Computed values

r2SCAN run on rhombohedral WS2 finished: CBM shift per unit temperature at 300 K excluding lattice expansion = -0.20 meV/K, zero-point renormalization of the conduction band minimum at fixed lattice parameters = -36 meV, fixed-lattice ΔE_CBM(300 K) = -73 meV
r2SCAN run on zinc-blende InP in F-43m, No. 216 finished: CBM shift per unit temperature at 300 K excluding lattice expansion = -0.15 meV/K, zero-point renormalization of the conduction band minimum at fixed lattice parameters = -20 meV, fixed-lattice ΔE_CBM(300 K) = -54 meV
r2SCAN run on orthorhombic inverse perovskite Sr3SiO finished: temperature coefficient of the valence band edge at 300 K (fixed lattice) = -0.05 meV/K, shift of the valence band top due to zero-point vibrations in a fixed cell = 17 meV, phonon-induced shift of the valence band top at T = 300 K in a fixed cell = 0.00 meV
r2SCAN run on Zn3MoN4 in Pmn21 finished: CBM shift per unit temperature at 300 K excluding lattice expansion = -0.19 meV/K, zero-point renormalization of the conduction band minimum at fixed lattice parameters = -128 meV, fixed-lattice ΔE_CBM(300 K) = -161 meV
r2SCAN run on SiCl3 in C2/m, No. 12 finished: CBM shift per unit temperature at 300 K excluding lattice expansion = -0.84 meV/K, zero-point renormalization of the conduction band minimum at fixed lattice parameters = -215 meV, fixed-lattice ΔE_CBM(300 K) = -378 meV
r2SCAN run on luzonite Ga0.75Al0.25As finished: CBM shift per unit temperature at 300 K excluding lattice expansion = -0.14 meV/K, zero-point renormalization of the conduction band minimum at fixed lattice parameters = -18 meV, fixed-lattice ΔE_CBM(300 K) = -49 meV
r2SCAN run on α-SnS finished: CBM shift per unit temperature at 300 K excluding lattice expansion = -0.28 meV/K, zero-point renormalization of the conduction band minimum at fixed lattice parameters = -41 meV, fixed-lattice ΔE_CBM(300 K) = -104 meV
r2SCAN run on high-temperature clinoenstatite (MgSiO3) finished: temperature coefficient of the valence band edge at 300 K (fixed lattice) = 0.41 meV/K, shift of the valence band top due to zero-point vibrations in a fixed cell = 449 meV, phonon-induced shift of the valence band top at T = 300 K in a fixed cell = 507 meV
r2SCAN run on CdSO4 in Cmcm, No. 63 finished: temperature coefficient of the valence band edge at 300 K (fixed lattice) = 0.55 meV/K, shift of the valence band top due to zero-point vibrations in a fixed cell = 295 meV, phonon-induced shift of the valence band top at T = 300 K in a fixed cell = 400 meV
r2SCAN run on Ag2In2TeSe3 in C2, No. 5 finished: CBM shift per unit temperature at 300 K excluding lattice expansion = -0.03 meV/K, zero-point renormalization of the conduction band minimum at fixed lattice parameters = -12 meV, fixed-lattice ΔE_CBM(300 K) = -17 meV
r2SCAN run on Mg3ZnO4 in Cm finished: CBM shift per unit temperature at 300 K excluding lattice expansion = -0.24 meV/K, zero-point renormalization of the conduction band minimum at fixed lattice parameters = -146 meV, fixed-lattice ΔE_CBM(300 K) = -186 meV
r2SCAN run on wolframite InNbO4 finished: temperature coefficient of the valence band edge at 300 K (fixed lattice) = 0.42 meV/K, shift of the valence band top due to zero-point vibrations in a fixed cell = 266 meV, phonon-induced shift of the valence band top at T = 300 K in a fixed cell = 334 meV